First-principles data

formula; case; theory; remark; result
glassy In2O3; one H2 molecule, at one cell's bottleneck, in a ring of 3 In and 3 O atoms, centred 1.84 Å from the nearest atom of the undisturbed glass, closest contact H to O 1.87 Å, at the transition state; r2SCAN+rVV10; "a learned potential made the glass; for the intact gas, which may also react with the glass; a lower path may be missing"; "net molecular charge (Bader) 0.02 e; internuclear distance of the molecule's bond 0.755 Å; largest shift in position of a host atom 0.27 Å; E_strain (glass) 0.55 eV"
glassy GeO2; one N2 molecule, at rest in the lowest-energy site of one cell, centered 2.89 Å from the nearest atom of the pristine glass, shortest contact N–O 2.94 Å; r2SCAN+rVV10; a learned potential made the glass; "net molecular charge (Bader) -0.01 e; internuclear distance of the molecule's bond 1.112 Å; largest shift in position of a host atom 0.10 Å; E_strain (glass) 0.01 eV"
glassy TiSi2O6; one HCl molecule, at one cell's bottleneck, in a ring of 3 Ti, 4 Si and 7 O atoms, centred 2.14 Å from the nearest atom of the undisturbed glass, closest contact H to O 1.67 Å, at the transition state; r2SCAN+rVV10; "a learned potential made the glass; for the intact gas, which may also react with the glass"; "net molecular charge (Bader) 0.00 e; internuclear distance of the molecule's bond 1.311 Å; largest shift in position of a host atom 0.50 Å; E_strain (glass) 0.90 eV"
amorphous As2Se3; one CH4 molecule, at one cell's bottleneck, in a ring of 6 As and 5 Se atoms, centred 2.08 Å from the nearest atom of the undisturbed glass, closest contact H to As 2.60 Å, at the transition state; r2SCAN+rVV10; "a learned potential made the glass; one of the path's saddles is unconfirmed, so the barrier may be too low; a lower path may be missing"; "net molecular charge (Bader) -0.05 e; maximum bond length in the molecule 1.092 Å; largest shift in position of a host atom 1.05 Å; E_strain (glass) 0.78 eV"